{"compound": "PdNi₂Sc₆", "space_group": "Immm", "method": "r2SCAN", "reflectance (λ = 450 nm) [%]": 50, "reflectance (λ = 550 nm) [%]": 55, "reflectance (λ = 633 nm) [%]": 55, "reflectance (λ = 650 nm) [%]": 55}
{"compound": "Zn₃ScLa₂", "space_group": "P6₃/mmc", "method": "r2SCAN", "reflectance (λ = 450 nm) [%]": 67, "reflectance (λ = 550 nm) [%]": 66, "reflectance (λ = 633 nm) [%]": 66, "reflectance (λ = 650 nm) [%]": 65}
{"compound": "Pt₈YP₂", "space_group": "C2/m", "method": "r2SCAN", "reflectance (λ = 450 nm) [%]": 54, "reflectance (λ = 550 nm) [%]": 56, "reflectance (λ = 633 nm) [%]": 58, "reflectance (λ = 650 nm) [%]": 59}
{"compound": "ordered LaNi₂Ga₁.₅Al₀.₅", "space_group": "P4̄m2", "method": "r2SCAN", "reflectance (λ = 450 nm) [%]": 49, "reflectance (λ = 550 nm) [%]": 56, "reflectance (λ = 633 nm) [%]": 60, "reflectance (λ = 650 nm) [%]": 61}
{"compound": "Ir₂Ti₂Ca", "space_group": "I4/mmm", "method": "r2SCAN", "reflectance (λ = 450 nm) [%]": 43, "reflectance (λ = 550 nm) [%]": 43, "reflectance (λ = 633 nm) [%]": 44, "reflectance (λ = 650 nm) [%]": 46}
{"compound": "Cd₂EuSb₂", "space_group": "P3̄m1", "method": "r2SCAN+rVV10", "reflectance (λ = 450 nm) [%]": 47, "reflectance (λ = 550 nm) [%]": 45, "reflectance (λ = 633 nm) [%]": 41, "reflectance (λ = 650 nm) [%]": 40}
{"compound": "Cu₆PdMn", "space_group": "P6̄m2", "method": "r2SCAN", "reflectance (λ = 450 nm) [%]": 58, "reflectance (λ = 550 nm) [%]": 61, "reflectance (λ = 633 nm) [%]": 60, "reflectance (λ = 650 nm) [%]": 60}
{"compound": "Nb2Ni3Ga", "space_group": "P63/mmc", "method": "r2SCAN", "reflectance (λ = 450 nm) [%]": 59, "reflectance (λ = 550 nm) [%]": 59, "reflectance (λ = 633 nm) [%]": 61, "reflectance (λ = 650 nm) [%]": 61}
{"compound": "AlCoNb₆", "space_group": "Pm3̄", "method": "r2SCAN", "reflectance (λ = 450 nm) [%]": 62, "reflectance (λ = 550 nm) [%]": 64, "reflectance (λ = 633 nm) [%]": 68, "reflectance (λ = 650 nm) [%]": 68}
{"compound": "WVNb", "space_group": "P4/nmm", "method": "r2SCAN", "reflectance (λ = 450 nm) [%]": 56, "reflectance (λ = 550 nm) [%]": 60, "reflectance (λ = 633 nm) [%]": 61, "reflectance (λ = 650 nm) [%]": 61}
{"compound": "AlCr₈Nb₃", "space_group": "R3m", "method": "r2SCAN", "reflectance (λ = 450 nm) [%]": 62, "reflectance (λ = 550 nm) [%]": 64, "reflectance (λ = 633 nm) [%]": 64, "reflectance (λ = 650 nm) [%]": 64}
{"compound": "Ca2PdCu3As4", "space_group": "P-4m2", "method": "r2SCAN", "reflectance (λ = 450 nm) [%]": 38, "reflectance (λ = 550 nm) [%]": 32, "reflectance (λ = 633 nm) [%]": 47, "reflectance (λ = 650 nm) [%]": 49}
{"compound": "SnGaMg₅", "space_group": "P4/mmm", "method": "r2SCAN", "reflectance (λ = 450 nm) [%]": 76, "reflectance (λ = 550 nm) [%]": 69, "reflectance (λ = 633 nm) [%]": 67, "reflectance (λ = 650 nm) [%]": 66}
{"compound": "NiHfP₂", "space_group": "P4/nmm", "method": "r2SCAN", "reflectance (λ = 450 nm) [%]": 51, "reflectance (λ = 550 nm) [%]": 52, "reflectance (λ = 633 nm) [%]": 55, "reflectance (λ = 650 nm) [%]": 57}
{"compound": "Cu₅CaSi₂", "space_group": "Immm", "method": "r2SCAN", "reflectance (λ = 450 nm) [%]": 39, "reflectance (λ = 550 nm) [%]": 61, "reflectance (λ = 633 nm) [%]": 70, "reflectance (λ = 650 nm) [%]": 71}
{"compound": "InAu₆Mg", "space_group": "Amm2", "method": "r2SCAN", "reflectance (λ = 450 nm) [%]": 58, "reflectance (λ = 550 nm) [%]": 66, "reflectance (λ = 633 nm) [%]": 83, "reflectance (λ = 650 nm) [%]": 85}
{"compound": "Rh₈Sr₃B₆", "space_group": "Fmmm", "method": "r2SCAN", "reflectance (λ = 450 nm) [%]": 43, "reflectance (λ = 550 nm) [%]": 46, "reflectance (λ = 633 nm) [%]": 47, "reflectance (λ = 650 nm) [%]": 48}
{"compound": "Ga₂Cu₃La", "space_group": "Cmmm", "method": "r2SCAN", "reflectance (λ = 450 nm) [%]": 52, "reflectance (λ = 550 nm) [%]": 57, "reflectance (λ = 633 nm) [%]": 64, "reflectance (λ = 650 nm) [%]": 64}
{"compound": "Hf₄CaSe₈", "space_group": "R3̄m", "method": "r2SCAN+rVV10", "reflectance (λ = 450 nm) [%]": 36, "reflectance (λ = 550 nm) [%]": 33, "reflectance (λ = 633 nm) [%]": 25, "reflectance (λ = 650 nm) [%]": 23}
{"compound": "Nd2Zn15Ge2", "space_group": "R-3m", "method": "r2SCAN", "reflectance (λ = 450 nm) [%]": 67, "reflectance (λ = 550 nm) [%]": 62, "reflectance (λ = 633 nm) [%]": 60, "reflectance (λ = 650 nm) [%]": 61}
{"compound": "Cd₂EuAs₂", "space_group": "P3̄m1", "method": "r2SCAN+rVV10", "reflectance (λ = 450 nm) [%]": 44, "reflectance (λ = 550 nm) [%]": 37, "reflectance (λ = 633 nm) [%]": 34, "reflectance (λ = 650 nm) [%]": 34}
{"compound": "Ca3Ag8Zn", "space_group": "R3m", "method": "r2SCAN", "reflectance (λ = 450 nm) [%]": 63, "reflectance (λ = 550 nm) [%]": 73, "reflectance (λ = 633 nm) [%]": 79, "reflectance (λ = 650 nm) [%]": 80}
{"compound": "CoPrSi", "space_group": "P4/nmm", "method": "r2SCAN", "reflectance (λ = 450 nm) [%]": 37, "reflectance (λ = 550 nm) [%]": 50, "reflectance (λ = 633 nm) [%]": 48, "reflectance (λ = 650 nm) [%]": 47}
{"compound": "CrB-type AlZr", "method": "r2SCAN", "reflectance (λ = 450 nm) [%]": 44, "reflectance (λ = 550 nm) [%]": 46, "reflectance (λ = 633 nm) [%]": 49, "reflectance (λ = 650 nm) [%]": 50}
{"compound": "SrAu6Ge4", "space_group": "I-42m", "method": "r2SCAN", "reflectance (λ = 450 nm) [%]": 62, "reflectance (λ = 550 nm) [%]": 63, "reflectance (λ = 633 nm) [%]": 64, "reflectance (λ = 650 nm) [%]": 64}
{"compound": "NbPdZn", "space_group": "Cmcm", "method": "r2SCAN", "reflectance (λ = 450 nm) [%]": 51, "reflectance (λ = 550 nm) [%]": 63, "reflectance (λ = 633 nm) [%]": 68, "reflectance (λ = 650 nm) [%]": 69}
{"compound": "Ca2AuAl3", "space_group": "P63/mmc", "method": "r2SCAN", "reflectance (λ = 450 nm) [%]": 57, "reflectance (λ = 550 nm) [%]": 57, "reflectance (λ = 633 nm) [%]": 56, "reflectance (λ = 650 nm) [%]": 56}
{"compound": "NiSrP", "space_group": "P6₃/mmc", "method": "r2SCAN", "reflectance (λ = 450 nm) [%]": 33, "reflectance (λ = 550 nm) [%]": 54, "reflectance (λ = 633 nm) [%]": 50, "reflectance (λ = 650 nm) [%]": 51}
{"compound": "Zn₃Zr₁₂Sc", "space_group": "P4/mmm", "method": "r2SCAN", "reflectance (λ = 450 nm) [%]": 57, "reflectance (λ = 550 nm) [%]": 58, "reflectance (λ = 633 nm) [%]": 62, "reflectance (λ = 650 nm) [%]": 63}
{"compound": "Zr2Nb", "space_group": "C2/m", "method": "r2SCAN", "reflectance (λ = 450 nm) [%]": 52, "reflectance (λ = 550 nm) [%]": 53, "reflectance (λ = 633 nm) [%]": 56, "reflectance (λ = 650 nm) [%]": 58}
{"compound": "double perovskite OsZnBa₂O₆", "method": "r2SCAN", "reflectance (λ = 450 nm) [%]": 29, "reflectance (λ = 550 nm) [%]": 21, "reflectance (λ = 633 nm) [%]": 19, "reflectance (λ = 650 nm) [%]": 18}
{"compound": "Sn₃Pd₄SrBa₂", "space_group": "P4̄m2", "method": "r2SCAN", "reflectance (λ = 450 nm) [%]": 40, "reflectance (λ = 550 nm) [%]": 40, "reflectance (λ = 633 nm) [%]": 54, "reflectance (λ = 650 nm) [%]": 54}